We ran HSE06 hybrid DFT on Ba2CuO2Cl [R-3m] and found that its calculated energy band gap is 3.89 eV.
When In2TeSe4 [I4/m] is calculated with DD-r2SCANH with spin-orbit coupling, the calculated energy band gap is 2.18 eV.
When Sc11Nb3O24 [P1] is calculated with HSE06 hybrid DFT, the calculated energy band gap is 4.80 eV.
When Bi4Te5Se [Cm] is calculated with HSE06 hybrid DFT, the calculated energy band gap is 0.83 eV.
We ran HSE06 hybrid DFT on Pb2Ti3O8 [C2/m] and found that its calculated energy band gap is 2.92 eV.
We ran r2SCANh on Ag16HgZn7Si8Se32 [I-4] and found that its calculated energy band gap is 1.92 eV.
We ran HSE06 hybrid DFT on HoClF2 [P42/mnm] (remark: 4f levels left out) and found that its calculated energy band gap is 7.20 eV.
We ran HSE06 hybrid DFT on SmSbO4 [P21/c] (remark: 4f levels left out) and found that its calculated energy band gap is 4.24 eV.
When Cu8HfSi3S12 [P1] is calculated with B3LYP, the calculated energy band gap is 2.69 eV.
When BaSr(O2)2 [C2/m] is calculated with HSE06 hybrid DFT, the calculated energy band gap is 4.71 eV.
We ran HSE06 hybrid DFT on Mg3SeS2 [Cc] and found that its calculated energy band gap is 4.14 eV.
When AgCuSe4 [P212121] is calculated with HSE06 hybrid DFT, the calculated energy band gap is 0.61 eV.